Task: estimate the r²SCAN molecular dynamics result for the recoil ejection of SiF from the surface of β-Si3N4(0001) with 6.0 NH2 and 6.0 NH per nm², then modified (NH2 replaced by F: 0.7 per nm²) (COM kick to SiF along the outward normal, 3 Si-N bonds to slab, group's Si at depth 2.32 Å from topmost atom, A_cell = 1.50 nm², T = 0 K) (remark: not checked against measurements).
Answer: estimated outward kinetic energy of the ejected SiF after a recoil of 21.81 eV 0.31 eV and estimated outward kinetic energy of the ejected SiF after a recoil of 23.41 eV 3.29 eV